DFT results

Compound & Space group & Theory & Result \\
\hline
strontium indium rhodium oxide (SrInRhO$_{4}$) & P2$_{1}$/m, monoclinic & DFT-r2SCAN & net moment 0.00 μB per atom \\
BaMn$_{2}$Cu$_{3}$GeAs$_{2}$ & P4mm, tetragonal & DFT-r2SCAN & shear modulus 26 GPa; Young's modulus 69 GPa \\
lanthanum silver antimonide (LaAg$_{3}$Sb$_{2}$) & P4/nmm, tetragonal & r2SCAN+rVV10 & energy of formation -0.56 eV per atom \\
yttrium iron silicide (Y$_{3}$Fe$_{4}$Si$_{6}$) & Cmmm, orthorhombic & DFT-r2SCAN & largest atomic moment 2.62 μB; magnetisation 0.00 T; size of the spin polarisation at Fermi level 0.00 %; lead of parallel spins over the best other order -6 meV per magnetic atom \\